First-principles data

* In-Ga-Zn-O in the amorphous phase, cation composition In:Ga:Zn = 2:1:3: DFT-HSE06 (remark: a learned potential made the glass; this method's gaps are too narrow, to judge by measurements; larger cells give narrower gaps) calculated bandgap with tail states included 2.19 eV
* MoSi2(112) surface reaction SiI4* → SiI3* + I* (tetragonal structure, Si-terminated slab, 7.3 at./nm² of preadsorbed Si), surface cell area 1.24 nm²: r²SCAN+rVV10//rev-vdW-DF2 (remark: not checked against measurements; the surface itself rearranges; the layer rearranges into a lower form than its reference; the search may have missed a lower arrangement of the layer) ΔE of reaction with adsorbates at infinite separation -1.57 eV
* Ru(C2H5)Cl3* + H* -> RuCl3* + C2H6* step on the Al-terminated RuAl(100) slab: harmonic transition-state theory on optB88-vdW//rev-vdW-DF2 (remark: the same calculation in rev-vdW-DF2 missed its lab check on barriers; a lower minimum lies just before the saddle) base-10 logarithm of the per-site forward rate constant in s⁻¹ at 200 °C and unit coverages 6.6, base-10 logarithm of the per-site forward rate constant in s⁻¹ at 300 °C and unit coverages 7.9, base-10 logarithm of the per-site forward rate constant in s⁻¹ at 400 °C and unit coverages 8.8
* gas-phase dissociative electron attachment e⁻ + Ir(C5Me5)(CO)2 → Ir(C5Me5)(CO)⁻ + CO: PBE0-D3(BJ)//ωB97X-D3(BJ) (remark: not checked against measurements) minimum energy thermochemically required for the reaction at 0 K 1.74 eV